First-principles data

Task: estimate the hybrid DFT (HSE06) result for the (101) orthorhombic Sr4CN4 surface (No. 62) (outermost layer Sr, subsurface N, N (out of CN), Sr, C (out of CN) and 2 N, from the bulk band edges).
Answer: electron affinity (EA) 0.41 eV

Q: What does r2SCAN with HSE06 band edges give for an oxygen vacancy defect (Vac_{O}) in orthorhombic W3Sc2O12 (site 8d at 0.24 0.32 0.49)?
A: The no. of unpaired e⁻ (charge +2) is 0.00, the no. of unpaired e⁻ (charge +1) is 1 and the no. of unpaired e⁻ (charge 0) is 0.00.

Q: What does hybrid DFT (HSE06) give for the (100) orthorhombic MnLaN2 surface (No. 59) (outermost layer MnLaN2, subsurface MnLaN2, from the bulk band edges)?
A: The ionization energy is 3.30 eV.

Task: estimate the r2SCAN+rVV10 result for a random solid solution of PbxLa1−xSe (x = 0.233) (No. 225).
Answer: mixing enthalpy 50.5 meV/atom, mixing enthalpy interaction parameter 0.564 eV per shared site, density 6.81 g/cm3 and excess volume relative to Vegard's law 0.8 %